Calculated properties

When Be8ZrTa3 (#69) is calculated with HSE06, the volume is 11.8 Å³/atom.